{"formula": "ordered InSbSe1.5Te1.5", "sg": "P1", "case": "Bi_Te center (site 3 of 3), site fraction 1/9", "xc": "rVV10", "DOS within ~0.4 eV of EF [states/eV per atom]": 0.364}
{"formula": "TiVInC", "sg": "P-3m1", "xc": "DFT-HSE06", "DOS within ~0.4 eV of EF [states/eV per atom]": 0.403}
{"formula": "IrCoCu2Al6", "sg": "P3m1", "case": "neutral Cu_Co center, cell size N_atoms = 40", "xc": "HSE12", "DOS within ~0.4 eV of EF [states/eV per atom]": 0.171}
{"formula": "Ti3AgAl4", "sg": "P2/m", "xc": "DFT-r2SCAN", "DOS within ~0.4 eV of EF [states/eV per atom]": 0.670}